AuIn2Cl3 [P-3m1]
functional: LDA (VWN)
average electron effective mass: 0.29 mₑ

fcc ruthenium
functional: AM05
density of electronic states g(E) within roughly 0.2 eV on either side of the Fermi level: 1.025 states/eV per atom
average band velocity magnitude at E_F: 7.091 10⁵ m/s
shear modulus (VRH average): 203.5 GPa
Young's modulus (Voigt–Reuss–Hill average): 510.6 GPa
C11: 522.6 GPa
C12: 258.8 GPa
experimental value: Ru (P63/mmc): shear modulus = 170 GPa (296 K), Young's modulus = 414 GPa (annealed)

MoSeTe [R3m], +2.4% (0001) biaxial strain
functional: GW (G₀W₀@PBEsol)
computed E_g^dir: 1.482 eV

NbZr2HfO8 [Pmm2]
functional: DFT (PBE)
density ρ: 7.149 g/cm^3
nearest-neighbor distance averaged over all atoms: 2.065 Å
lattice parameter a: 3.600 Å
unit cell dimension b: 3.600 Å
lattice parameter c: 10.43 Å
⟨d⟩ from the Nb site to its 4 NNs: 2.047 Å

InCuCo2 [P3m1], constrained to the Co2CuAl lattice
functional: DFT (PBE)
remark: doubtful
spin polarisation of the electronic states near the Fermi level: -56.14 %

CuO [Fm-3m]
functional: DFT (PBE)
formation enthalpy: -0.55 eV/atom
experimental value: CuO (monoclinic, C2/c): formation enthalpy = -157.3 kJ/mol

BiSb5Se9, sheet
functional: PBE+D3
ionisation energy: 5.50 eV

VTiO4 [I-4m2], relaxed from the Pmn2_1 phase
functional: DFT-LDA
remark: doubtful: it includes the strain energy of another functional's geometry
formation enthalpy: -3.03 eV/atom

InBN2 [P-6m2]
functional: DFT-LDA
formation enthalpy: 0.99 eV/atom

BaMg3Al2Nb2O12 [I4mm]
functional: HSE06@PBE
computed electronic band gap: 3.02 eV

ordered Cd2Sn0.25Si0.25Ge0.5 [I4/mmm]
functional: DFT (PBEsol)
density of electronic states g(E) within roughly 0.4 eV on either side of the Fermi level: 0.248 states/eV per atom

AlSc5N6 [P31m]
functional: PET-MAD-S 1.6 (machine-learned potential)
formation enthalpy: -1.97 eV/atom

AlB3N4 [Pm], +2% axial strain along [100] at fixed cross-section
functional: DFT-LDA
computed electronic band gap: 2.65 eV

SnRh2Ir [I4/mmm], +3.6% uniaxial deformation along [001]
functional: MS2
density of electronic states g(E) within roughly 0.2 eV on either side of the Fermi level: 1.115 states/eV per atom
average band velocity magnitude at E_F: 2.404 10⁵ m/s

Al2PAs [Ima2]
functional: DFT (PBEsol)
formation enthalpy: -0.50 eV/atom

CrWN2 [P-6m2]
functional: DFT (PBEsol)
remark: doubtful
net magnetic moment μ: 0.13 μB/atom